{"compound": "gaseous Fe(acac)2", "system": "acac: acetylacetonato", "method": "ωB97M(2)//PBE0-D3(BJ)", "relative energy of the triplet spin state with respect to the quintet [kJ mol⁻¹]": 29.8}